Calculated properties

pristine (100) face of ZrN, ordered monolayer of the carboxylic acid C13H26O2 (R-COOH → RCOO* + ½ H2, R = dodecyl), surface density 3.18 molecules per nm², 1 in each cell | rev-vdW-DF2 (remark: this kind of calculation missed its lab check; such changes were mostly too negative) | change in work function on coating: 0.08 eV
trigonal Pd2Al3 [P-3m1], free-standing [2-1-10] nanowire (d = 1.2 nm), Al18Pd12 per period, 30 atoms in total | DFT-r2SCAN | share of the bulk's bonds lost in the ideal cut (bonds of up to 3.08 Å): 20 % | share of undercoordinated atoms in the ideal cut: 67 %
beta-silicon nitride [P6_3/m], vanadium dopant on a Si site, charge -1, spin 1, about Cs symmetry, nucleus: Si with 4 N at 1.67 to 1.75 Å, 2.96 Å from the atom with the most spin, mean of 2 alike | DFT-HSE06 | net spin on the atom (in its Voronoi cell): 0.008 electrons | net s spin on the atom (in its PAW sphere): 0.002 electrons | net p spin on the atom (in its PAW sphere): 0.004 electrons | net d spin on the atom (in its PAW sphere): 0.001 electrons
In in place of one Mo atom 2.5 Å below the Mo(111) surface | rev-vdW-DF2 | height of In above the clean surface's top atoms: -2.46 Å | displacement of In from the lattice site: 0.01 Å | distance from In to the nearest Mo: 2.71 Å | Bader charge of In: 0.00 e | largest displacement of a host atom: 0.25 Å
thermal ALD of ZrSi2 on Si-terminated ZrSi2(021) (axes c < a < b) from Zr(CH3O)(MeCp)2(CH3), then SiH3N(CH3)2, doses: 10 Pa for 2 s then 100 Pa for 10 s, with 5 s purges | a mean-field microkinetic model on optB88-vdW//rev-vdW-DF2 (worse than guessing on published processes) (remark: this model missed its lab check; the model has no sink for the precursor's carbon, so any that stays limits growth; no growth of ZrSi2, with solid SiC favoured; that may be false, as this functional puts deposition too far uphill) | net Si growth per cycle (300 °C): 0.00 atoms/nm² | net Zr growth per cycle (300 °C): 0.00 atoms/nm² | net Si growth per cycle (400 °C): 0.00 atoms/nm² | net Zr growth per cycle (400 °C): 0.00 atoms/nm²
exchange reaction AlF3(g) + SnCl4(g) → AlClF2(g) + SnCl3F(g) | PW6B95-D3(BJ)//ωB97X-D3(BJ) (remark: not checked against measurements) | reaction enthalpy at 298 K: 55.0 kJ/mol
ZnInGaO4 [R3m], Fe on In's site, ordered model, charge +1, 4 unpaired electrons, no free-carrier scattering, 1e20 defects/cm³ | HSE06 (partly with r2SCAN force constants) + T-matrix and Boltzmann transport (remark: the same calculation in r2SCAN missed its lab check on dopants that give free carriers; the defect's scattering is probably a little low; leaves out scattering by the defect's spin or reorientation; the change in the bonds probably reaches beyond the atoms calculated; the real, disordered material conducts heat much less well) | mean phonon-defect scattering rate from the force-constant change alone (0.5 THz): 0.020 ns⁻¹ | mean phonon-defect scattering rate from the force-constant change alone (1 THz): 0.31 ns⁻¹ | mean phonon-defect scattering rate from the force-constant change alone (1.5 THz): 1.7 ns⁻¹ | mean phonon-defect scattering rate from the force-constant change alone (2 THz): 4.8 ns⁻¹ | mean phonon-defect scattering rate from the force-constant change alone (3 THz): 53 ns⁻¹ | mean phonon-defect scattering rate from the force-constant change alone (4 THz): 68 ns⁻¹
zinc telluride, pair made of an Al dopant on a Zn site and a Te vacancy defect (Al(Zn)–Vac(Te)), charge +1, Cs symmetry, local vibrational mode: the 3rd highest of 4 | PBEsol at r2SCAN's lattice (remark: the structure may be metastable in r2SCAN) | harmonic wavenumber (64-site cell, one k-point): 226 cm-1
Si(110) with a monolayer of F (one on each outermost Si atom), etch step (*Si)SiF3 + H2O(g) → *SiH + SiF3(OH)(g) (H2O breaking the last Si-Si back bond; once the site has reacted with 2 F2), 1.25 nm² surface cell | r2SCAN+rVV10 (remark: its k-points omit Γ, so the gap may be too wide; may include the relief of strain in an etched pit) | highest occupied level of the slab (after the step, with any gaseous product gone, relative to vacuum): -7.02 eV | lowest unoccupied level of the slab (after the step, with any gaseous product gone, relative to vacuum): -5.01 eV
hydrogen-passivated (2×1) reconstruction of the germanium (001) surface, outside the reaction site, reaction AsH2C(CH3)3(g) → AsHC(CH3)3* + H* (dissociative adsorption; AsHC(CH3)3 goes to the Ge atom and H to the Sn atom) at the two atoms of one dimer (bare Ge and bare Sn), 2.56 nm² surface cell | transition-state theory on RPBE//r2SCAN+rVV10 (remark: r2SCAN+rVV10 missed its lab check on barriers) | log10 of the rate constant of crossing the barrier in s⁻¹ (from the adsorbed state, 300 °C): 6.5 | log10 of the rate constant of crossing the barrier in s⁻¹ (from the adsorbed state, 400 °C): 7.4 | log10 of the rate constant of crossing the barrier in s⁻¹ (from the adsorbed state, 500 °C): 8.1
interstitial O near the interface of SiO2 on 4H-SiC(11-20), 3.5 Å into the amorphous SiO2 from interface 1, bonded to 1 O + 1 Si at charge +1, bonded to 2 Si at charge -2 | DFT-r2SCAN (remark: one site in one model; a metastable level in HSE06; the defect moves or rebonds away from this site; not converged with the cell's size; its depth differs with its charge; the same calculation in HSE06 missed its lab check) | transition level above valence band of 4H-SiC (-1/-2): 0.02 eV
rutile titanium dioxide [P4_2/mnm], Ir dopant on a Ti site (Ir(Ti)), N↑ − N↓ equivalent to 2 μB at q = +3 and 3 μB at q = +2 | DFT-r2SCAN (remark: the spin is unsure; the carrier changes its orbital on the way; depends on the cell's size; such barriers missed their lab check, and real ones can be far lower) | classical capture barrier from the configuration-coordinate curves (electron capture at charge +3): 1.10 eV